DFT results

* surface reaction AlCl₂(ads) → AlCl(ads) + Cl(ads) on Al/Co-terminated CoAl(110) initially covered with 5.5 P adatoms per nm², 0.91 nm² cell: RPBE//rev-vdW-DF2 (remark: may include the slab's own magnetism; the saddle has no imaginary mode on a rigid slab; the surface itself rearranges) reverse barrier height, E_b,rev, from products at infinite separation on the surface 0.16 eV
* the reaction Si3H8* → SiH3SiH2* + SiH3* on Si-terminated NiSi2(111) precovered with 15.6 Ni per nm², 1.15 nm² cell: RPBE//rev-vdW-DF2 (remark: the barrier may be far too high, as the path may not begin at the reactant's lowest pose; the saddle is mainly another motion than the bond's breaking) reverse barrier height, E_b,rev, from products at infinite separation on the surface 1.75 eV, E_TS − E(gas-phase reactant) -1.07 eV
* the reaction SiH* → H* + Si* on Si-terminated Mo3Si(110) precovered with 8.9 C per nm², 1.35 nm² cell: optB88-vdW//rev-vdW-DF2 (remark: the same calculation in rev-vdW-DF2 missed its lab check on clean surfaces' barriers; the surface itself rearranges; the layer rearranges into a higher form than its reference, and a lower one may exist; an adsorbed atom has sunk below the surface; an adsorbed state may be short-lived; the barrier may be far too high, as the path may not begin at the reactant's lowest pose; may include a further rebuilding of the surface) reverse barrier height, E_b,rev, from products at infinite separation on the surface 1.26 eV
* surface reaction SiH₃CH₃(a) → CH₃(a) + SiH₃(a) on Si-terminated NbSi₂(101̄2) with Br preadsorbed at 6.5 atoms nm⁻², 1.53 nm² cell: rev-vdW-DF2 (remark: this method missed its lab check on clean surfaces' barriers; the surface itself rearranges; the layer rearranges into a higher form than its reference, and a lower one may exist) reverse barrier height, E_b,rev, from products at infinite separation on the surface 1.56 eV, E_TS − E(gas-phase reactant) 1.45 eV
* CO₂ dissociation to CO + O on Rh(211) with 9.4 preadsorbed CO per nm², 1.07 nm² cell: RPBE//rev-vdW-DF2 reverse barrier height, E_b,rev, from products at infinite separation on the surface 0.92 eV, E_TS − E(gas-phase reactant) 2.52 eV
* reaction CoCl2* + Si* → CoCl* + SiCl* on Co/Si-terminated CoSi(100) precovered with 13.7 Si per nm², 1.17 nm² cell: RPBE//rev-vdW-DF2 (remark: the surface itself rearranges; the layer rearranges into a higher form than its reference, and a lower one may exist; the barrier may be too high, as the path starts above the reactants' lowest state; a lower path, on which other bonds change too, may exist; the path may rise further; the barrier may be too low, as DFT didn't follow the whole path; only an estimate, as no saddle converged) reverse barrier height, E_b,rev, from products at infinite separation on the surface 2.16 eV
* Pt(PF₃)* → Pt* + PF₃* step on a PtSi(011) surface (b < a < c) terminated by Si and precovered with 10.1 Si atoms per nm², 1.58 nm² cell: rev-vdW-DF2 (remark: this method missed its lab check on clean surfaces' barriers; the surface itself rearranges; the saddle has no imaginary mode on a rigid slab) reverse barrier height, E_b,rev, from products at infinite separation on the surface 0.61 eV
* elementary step SiH₂I₂* → SiHI₂* + H* on NiSi(111) (Ni/Si termination, PF₃ precoverage 2.6 nm⁻²), 1.16 nm² cell: r²SCAN+rVV10//rev-vdW-DF2 (remark: the same calculation in rev-vdW-DF2 missed its lab check on clean surfaces' barriers; an adsorbed state may be short-lived; the barrier may be too high, as the path starts above the reactants' lowest state; the layer rearranges into a higher form than its reference, and a lower one may exist) reverse barrier height, E_b,rev, from products at infinite separation on the surface 2.34 eV